Computed values

TiCu6Al in Pmm2 was studied in EAM (force field) (remark: doubtful: it relaxed to a cell whose proportions differ from the given one's by over 8%), where its bulk modulus equals 90 GPa. lithium arsenate (Li3AsO4) in P-43n, no. 218 was studied in SevenNet-0 (machine-learned potential), where its bulk modulus equals 62 GPa. CuGeSiP3 in Cc, no. 9 was studied in PET-MAD-S 1.6 (machine-learned potential), where its bulk modulus equals 82 GPa. Within DFT (PBEsol), Ta2In2C in R-3m is found to have a bulk modulus of 144 GPa. Within DFT (PBEsol), Sc4CSeS2 in Cccm, no. 66 is found to have a bulk modulus of 107 GPa. Within SevenNet-l3i5 (machine-learned potential), intermetallic TiPd7 in Fm-3m, no. 225 (at 3 GPa) is found to have a bulk modulus of 208 GPa. Within PET-OMat-S (machine-learned potential), molybdenum iridium nitride (Mo3IrN) in Pm-3m, no. 221 is found to have a bulk modulus of 294 GPa. Ni4Zn3 in I4/mmm was studied in r2SCAN meta-GGA, where its bulk modulus equals 158 GPa. Within DFT (PBEsol), lutetium gold oxide (LuAuO2) in R-3m, no. 166 is found to have a bulk modulus of 133 GPa. Within DFT (PBEsol), Mn2SbBi in R-3m (on the lattice of Sc2SbBi) is found to have a bulk modulus of 30 GPa. intermetallic AlPd2Cu in P4/mmm, no. 123 was studied in EAM (force field) (remark: doubtful: it relaxed to a cell whose proportions differ from the given one's by over 8%), where its bulk modulus equals 138 GPa. Within DFT (PBEsol), potassium tin tantalum oxide (KSnTa2O6) in Fm-3m, no. 225 is found to have a bulk modulus of 206 GPa. Within DFT (PBEsol), Tl2BaCd2Se4 in C2/m is found to have a bulk modulus of 21 GPa. Within HSE06+D3, calcium lead chloride (Ca2PbCl6) in P-31m, no. 162 is found to have a bulk modulus of 15 GPa. Al3B2As5 in Imm2, no. 44 was studied in PET-OMAD-S (machine-learned potential), where its bulk modulus equals 86 GPa. Within PET-OMat-S (machine-learned potential), MnFe4Pd4Ni in P4mm is found to have a bulk modulus of 145 GPa. Within MACE-MPA-0 (machine-learned potential), Cr3Pt7 in C2/m is found to have a bulk modulus of 218 GPa. rubidium indium bismuth hydride (RbInBiH) in P3m1, no. 156 was studied in rev-vdW-DF2, where its bulk modulus equals 19 GPa. ordered CdSe0.25Te0.75 in P3m1, no. 156 was studied in DFT (PBEsol), where its bulk modulus equals 43 GPa. intermetallic SrMgLi2Ga2 in P-3m1, no. 164 was studied in PET-OMat-S (machine-learned potential), where its bulk modulus equals 30 GPa. intermetallic NiCu2Al4 in Cmmm, no. 65 was studied in HSE06 hybrid DFT, where its bulk modulus equals 124 GPa. Within r2SCAN meta-GGA, intermetallic AgPd2Zn in P4/mmm, no. 123 (started as Cmmm) is found to have a bulk modulus of 148 GPa. Cd2SeTe in P3m1 was studied in r2SCAN meta-GGA, where its bulk modulus equals 45 GPa. FePt5 in C2/m was studied in PET-OMat-S (machine-learned potential), where its bulk modulus equals 167 GPa. intermetallic MoCr4Zn in F-43m, no. 216 was studied in DFT (PBEsol), where its bulk modulus equals 239 GPa. rubidium lithium iridium fluoride (RbLiIrF6) in P312, no. 149 was studied in DFT (PBEsol), where its bulk modulus equals 26 GPa. Within MACE-MPA-0 (machine-learned potential), Y4STe5 in C2/m is found to have a bulk modulus of 30 GPa. ordered MnSe0.5Te0.5 in P3m1, no. 156 (on the lattice of Cd2SeTe) was studied in HSE06 hybrid DFT, where its bulk modulus equals 32 GPa. Within PET-OMat-S (machine-learned potential), magnesium platinum palladium germanide (Mg4PtPdGe2) in P-6m2, no. 187 is found to have a bulk modulus of 82 GPa. Within PET-OMat-S (machine-learned potential), nickel silver phosphide (Ni5AgP) in P4/mmm, no. 123 is found to have a bulk modulus of 170 GPa. Within DFT (PBEsol), GaGeP in P3m1, no. 156 is found to have a bulk modulus of 78 GPa. Within PET-OMat-S (machine-learned potential), intermetallic PdCoAuIn in Pmmm, no. 47 is found to have a bulk modulus of 122 GPa.